Calculated properties

- Sc(N(CH3)2)(ads) on Al3Sc(111) (Al/Sc-terminated): rev-vdW-DF2 closest Sc(ads)–Al(surf) contact 2.72 angstrom, minimum Sc(ads)-Sc(surf) bond distance 3.27 angstrom, closest N(ads)–Sc(surf) contact 2.25 angstrom, Sc–C bond length in the adsorbate 2.64 angstrom, C–H bond length in the adsorbate 1.14 angstrom, Sc–N bond length in the adsorbate 2.16 angstrom